Computed values

monoclinic HfO2 in P21/c, Ru on Hf's site, charge +2, spin 1, about C1 symmetry
functional: DFT-HSE06
net spin magnetization summed over all Hf sites: 0.01 electrons
net spin magnetization summed over all O sites: 0.61 electrons
net spin magnetization summed over all Ru sites: 1.38 electrons